Calculated properties

a single Cl atom inserted into amorphous Ta4N5 (in one cell, at the most stable site, with nearby atoms Ta 2.38, Ta 2.45, Ta 2.48, N 2.68 Å away, without zero-point energy) was studied in PBEsol on rescaled r²SCAN geometries (remark: not checked against measurements; a most stable site has a host atom moved to another place, and a lower one may have been missed; a learned potential made the glass), where its incorporation energy per atom at the most stable site (Cl2 gas reference) equals -0.75 eV. Within PBEsol on rescaled r²SCAN geometries, an extra O atom in amorphous Ti35Al15N50 (in one cell, at the most stable site, with nearby atoms Al 1.81, Ti 1.96, Ti 2.22, Ti 2.31 Å away, without zero-point energy) (remark: not checked against measurements; a learned potential made the glass) is found to have an absorption energy per atom at the most stable site relative to triplet-state O2 gas of -5.00 eV. a single F atom inserted into amorphous Ta36Si14N50 (in one cell, at the most stable site, with nearby atoms Si 1.70, Ta 2.20, N 2.45 Å away, without zero-point energy) was studied in RPBE on rescaled r²SCAN geometries (remark: not checked against measurements; a cell of the glass isn't fully settled; a learned potential made the glass), where its incorporation energy per atom at the most stable site (F2 gas reference) equals -3.23 eV. Within PBEsol on rescaled r²SCAN geometries, a single O atom inserted into amorphous MoN (mean over sampled cells, zero-point vibrations neglected) (remark: not checked against measurements; a most stable site has a host atom moved to another place, and a lower one may have been missed; a learned potential made the glass) is found to have an absorption energy per atom at the most stable site relative to triplet-state O2 gas of -3.09 eV. an extra C atom in amorphous Ta36Si14N50 (mean over cells, without zero-point energy) was studied in PBEsol on rescaled r²SCAN geometries (remark: not checked against measurements; the glass itself settled at a site, which makes this unsure; a learned potential made the glass), where its solution energy at the most stable site (per atom, from diamond) equals 0.16 eV. a single H atom inserted into amorphous Ta4N5 (in one cell, at the most stable site, with nearby atoms N 1.03, N 1.99, Ta 2.63 Å away, without zero-point energy) was studied in PBEsol on rescaled r²SCAN geometries (remark: not checked against measurements; a learned potential made the glass), where its incorporation energy per atom at the most stable site (H2 gas reference) equals -0.56 eV. Within RPBE on rescaled r²SCAN geometries, an extra O atom in amorphous Ti37Al27C36 (mean over cells, without zero-point energy) (remark: not checked against measurements; the glass itself settled at a site, which makes this unsure; a site's energy may be too low, if the glass itself settled; a most stable site has a host atom moved to another place, and a lower one may have been missed; a learned potential made the glass) is found to have an absorption energy per atom at the most stable site relative to triplet-state O2 gas of -4.01 eV. a single O atom inserted into amorphous Ta50N32O18 (one cell, most stable site, distances to neighboring Ta atoms 2.04, 2.14, 2.15 and 2.28 Å, without ZPE correction) was studied in RPBE on rescaled r²SCAN geometries (remark: not checked against measurements; a learned potential made the glass), where its absorption energy per atom at the most stable site relative to triplet-state O2 gas equals -3.58 eV. a single Cl atom inserted into amorphous Ru50Ta50 (in one cell, at the most stable site, with nearby atoms Ta 2.48, Ru 2.49, Ta 2.49, Ta 2.51, Ta 2.59 Å away, without zero-point energy) was studied in r2SCAN (remark: not checked against measurements; a learned potential made the glass), where its incorporation energy per atom at the most stable site (Cl2 gas reference) equals 0.82 eV. Within r2SCAN, a single H atom inserted into amorphous Mo2C (in one cell, at the most stable site, with nearby atoms Mo 1.97, Mo 2.01, Mo 2.07, Mo 2.07, Mo 2.08, Mo 2.14 Å away, without zero-point energy) (remark: not checked against measurements; a learned potential made the glass) is found to have an incorporation energy per atom at the most stable site (H2 gas reference) of -0.17 eV. an extra O atom in amorphous Ti42Si8N50 (in one cell, at the most stable site, with nearby atoms Ti 1.97, Ti 2.01, Ti 2.14, Ti 2.20 Å away, without zero-point energy) was studied in r2SCAN (remark: not checked against measurements; a learned potential made the glass), where its absorption energy per atom at the most stable site relative to triplet-state O2 gas equals -4.70 eV. Within r2SCAN, an extra H atom in amorphous WSi2 (mean over cells, without zero-point energy) (remark: not checked against measurements; a cell of the glass isn't fully settled; a learned potential made the glass) is found to have an incorporation energy per atom at the most stable site (H2 gas reference) of 0.04 eV. an extra N atom in amorphous TaN (in one cell, at the most stable site, with nearby atoms Ta 2.05, Ta 2.07, Ta 2.16, Ta 2.22, Ta 2.34 Å away, without zero-point energy) was studied in RPBE on rescaled r²SCAN geometries (remark: not checked against measurements; the glass itself settled at a site, which makes this unsure; a most stable site has a host atom moved to another place, and a lower one may have been missed; a learned potential made the glass), where its incorporation energy per atom at the most stable site (N2 gas reference) equals -1.15 eV. a single C atom inserted into amorphous TiSi (in one cell, at the most stable site, with nearby atoms Si 1.88, Ti 2.04, Ti 2.12, Ti 2.14, Ti 2.20, Ti 2.35 Å away, without zero-point energy) was studied in PBEsol on rescaled r²SCAN geometries (remark: not checked against measurements; a learned potential made the glass), where its solution energy at the most stable site (per atom, from diamond) equals -0.55 eV. a single C atom inserted into amorphous Ta2N (mean over sampled cells, zero-point vibrations neglected) was studied in r2SCAN (remark: not checked against measurements; a learned potential made the glass), where its solution energy at the most stable site (per atom, from diamond) equals -1.29 eV. Within PBEsol on rescaled r²SCAN geometries, a single H atom inserted into amorphous Ta36Si14N50 (in one cell, at the most stable site, with nearby atoms Si 1.63, Ta 1.89, N 2.46 Å away, without zero-point energy) (remark: not checked against measurements; a cell of the glass isn't fully settled; a learned potential made the glass) is found to have an incorporation energy per atom at the most stable site (H2 gas reference) of -0.29 eV. a single F atom inserted into amorphous MoN (mean over sampled cells, zero-point vibrations neglected) was studied in PBEsol on rescaled r²SCAN geometries (remark: not checked against measurements; a most stable site has a host atom moved to another place, and a lower one may have been missed; a learned potential made the glass), where its incorporation energy per atom at the most stable site (F2 gas reference) equals -3.10 eV. a single O atom inserted into amorphous WSi2 (in one cell, at the most stable site, with nearby atoms Si 1.68, Si 1.71, W 2.28 Å away, without zero-point energy) was studied in RPBE on rescaled r²SCAN geometries (remark: not checked against measurements; the glass itself settled at a site, which makes this unsure; a learned potential made the glass), where its absorption energy per atom at the most stable site relative to triplet-state O2 gas equals -2.07 eV. a single H atom inserted into amorphous WN (before zero-point correction, for one supercell, atom in its lowest-energy position 1.03 Å, 2.38 Å and 2.49 Å from three nearby N atoms) was studied in PBEsol on rescaled r²SCAN geometries (remark: not checked against measurements; a learned potential made the glass), where its incorporation energy per atom at the most stable site (H2 gas reference) equals -0.44 eV. Within r2SCAN, a single H atom inserted into amorphous Pd78Cu6Si16 (one cell, most stable site, distances to neighboring Pd atoms 1.81, 1.83, 1.86 and 2.23 Å, without ZPE correction) (remark: this method missed its lab check on diffusion barriers; a lowest site has an imaginary mode, so a lower one may exist; a learned potential made the glass) is found to have an incorporation energy per atom at the most stable site (H2 gas reference) of -0.12 eV. Within RPBE on rescaled r²SCAN geometries, a single O atom inserted into amorphous Ru50Ta50 (in one cell, at the most stable site, with nearby atoms Ta 2.07, Ta 2.11, Ta 2.12, Ta 2.27, Ta 2.29 Å away, without zero-point energy) (remark: not checked against measurements; a learned potential made the glass) is found to have an absorption energy per atom at the most stable site relative to triplet-state O2 gas of -2.73 eV. a single H atom inserted into amorphous TiSi (one cell, most stable site, distances to neighboring Ti atoms 1.86, 1.89, 1.92 and 1.93 Å, without ZPE correction) was studied in RPBE on rescaled r²SCAN geometries (remark: not checked against measurements; a learned potential made the glass), where its incorporation energy per atom at the most stable site (H2 gas reference) equals -0.32 eV. a single O atom inserted into amorphous Ru37Ta37N26 (mean over sampled cells, zero-point vibrations neglected) was studied in r2SCAN (remark: not checked against measurements; a learned potential made the glass), where its absorption energy per atom at the most stable site relative to triplet-state O2 gas equals -3.43 eV. Within r2SCAN, an extra N atom in amorphous WN (in one cell, at the most stable site, with nearby atoms W 1.99, W 1.99, W 2.07, W 2.23 Å away, without zero-point energy) (remark: not checked against measurements; a learned potential made the glass) is found to have an incorporation energy per atom at the most stable site (N2 gas reference) of -0.56 eV. a single N atom inserted into amorphous TiSi (mean over sampled cells, zero-point vibrations neglected) was studied in r2SCAN (remark: not checked against measurements; a site's energy may be too low, if the glass itself settled; a learned potential made the glass), where its incorporation energy per atom at the most stable site (N2 gas reference) equals -2.24 eV. Within r2SCAN, a single H atom inserted into amorphous MoN (in one cell, at the most stable site, with nearby atoms N 1.03, N 2.16, Mo 2.34 Å away, without zero-point energy) (remark: not checked against measurements; a learned potential made the glass) is found to have an incorporation energy per atom at the most stable site (H2 gas reference) of -0.36 eV. a single O atom inserted into amorphous Ta36Si14N50 (in one cell, at the most stable site, with nearby atoms Si 1.66, Ta 1.99, Ta 2.14 Å away, without zero-point energy) was studied in r2SCAN (remark: not checked against measurements; a learned potential made the glass), where its absorption energy per atom at the most stable site relative to triplet-state O2 gas equals -4.56 eV.